| Crystal | Space group | System | Functional | Remark | N↑ − N↓ in the atom's Voronoi cell [electrons] |
|---|---|---|---|---|---|
| 4H-carborundum | - | substitutional P impurity at the Si site next to a substitutional vanadium impurity at the Si site, 4H polytype, charge 0, spin 1, on the quasi-cubic site of Si and the quasi-cubic site of Si, about C1 symmetry, nucleus: V with 4 C at 2.01 to 2.06 Å, part of the defect and with the most spin | PBEsol on HSE06 geometries | - | 1.689 |
| monoclinic HfO2 | P21/c | W on Hf's site next to interstitial O, charge +1, spin 1/2, about C1 symmetry, nucleus: Hf with 8 O at 2.05 to 2.36 Å, 2.11 Å from the atom with the most spin | DD-PBE0 on HSE06 geometries | this charge is never the stable one | -0.015 |
| HfZrO4 | Pc | Rh on Hf's site, polar orthorhombic phase, Hf and Zr in alternate (001) planes, charge +1, spin 1, about C1 symmetry, nucleus: Rh with 6 O at 1.80 to 2.07 Å, part of the defect and with the most spin | DD-PBE0 on HSE06 geometries | - | 1.079 |